Calculated properties

Si(110) with adsorbed H covering the rest of the surface, band of the umbrella of SiH3 bonded to Ge (one mode per cell) at the reacting site after the step SiH4(g) → SiH3* + H* (at two bonded surface atoms (bare Ge and bare Ge)), supercell cross-section 1.3 nm²; rev-vdW-DF2 (remark: not checked against measurements; the product may have lower forms); infrared intensity I⊥ (per cell, field perpendicular to the surface plane): 110 km/mol
α-cristobalite SiO2(101) with 4.9 single silanols per nm², band of the rock of CH3 bonded to N (mixed with the symmetric N-C stretch of CH3 bonded to N; the 5th highest in wavenumber of 5 such; one mode per cell) at the reacting site after the step O-H* + SiMe2(NMe2)2 → O-SiMe(NMe2)2* + CH4, 1.6 nm² cell; r2SCAN+rVV10 (remark: not checked against measurements; the product may have lower forms); infrared intensity I⊥ (per cell, field perpendicular to the surface plane): 52 km/mol